First-principles data

crystal, space group, case, measured, theory, remark, formation energy [eV/atom]
Fe6O, "P-31m, No. 162", -, -, vdW-DF-cx, -, -0.14
n = 2 Ruddlesden–Popper Ti2Sr3O7, -, -, -, DFT-PBEsol, -, -3.22
PbSb2S4, "R-3m, No. 166", -, -, DFT-HSE06, doubtful: it includes the strain energy of another functional's geometry, -0.25
ordered YSc0.5Al0.5N2, "I-4m2, No. 119", -, -, DFT-PBEsol, -, -1.60
ordered In0.375Ga0.5Al0.125As, "Pm, No. 6", -, -, DFT-r2SCAN, -, -0.42
W3VSe6Te2, "P-6m2, No. 187", -, -, rev-vdW-DF2, -, -0.46
SrAu2In2, P4/nmm, -, -, DFT-HSE06, -, -0.55
Cs2ScBr5, P4/mmm, -, -, DFT-PBEsol, -, -1.95
MnGe2O5, "P-1, No. 2", -, -, DFT-PBEsol, not the ground state, -1.65
GaPd2Mn, "Fm-3m, No. 225", -, "formation enthalpy = -218 kJ/mol, or -0.565 eV/atom (L21)", MACE-MPA-0 (machine-learned potential), -, -0.49
SrCaNi2O4, I4/mmm, -, -, AM05, doubtful: it includes the strain energy of another functional's geometry, -1.82
ordered In0.5Ga0.5P0.25As0.75, "Cc, No. 9", "P1 configuration, 58% heteroatomic pairs", -, PET-MAD-S 1.6 (machine-learned potential), -, -0.39
ordered Cs1.5Rb0.5Se, "Fmmm, No. 69", -, -, SevenNet-0+D3(BJ) (machine-learned potential), -, -1.11
BiCrS2, "R-3m, No. 166", -, -, r2SCAN+rVV10, doubtful: it includes the strain energy of another functional's geometry, -0.83
Al6Sb5As, "Cm, No. 8", -, -, DFT-PBEsol, -, -0.15
BiInCuNi3, "P3m1, No. 156", -, -, DFT-r2SCAN, doubtful: it includes the strain energy of another functional's geometry, 0.12